First-principles data

Au5Cd [R32]
functional: r²SCAN
volumetric mass density: 16.99 g/cm³
signed distance to the hull of all other phases (positive above): 7 meV per atom
cohesive energy of the solid: 3.13 eV per atom
DOS(E_F): 0.27 per eV per atom

Ti2CO [R-3m]
functional: r²SCAN
volumetric mass density: 5.14 g/cm³
signed distance to the hull of all other phases (positive above): -9 meV per atom
cohesive energy of the solid: 6.91 eV per atom
DOS(E_F): 0.41 per eV per atom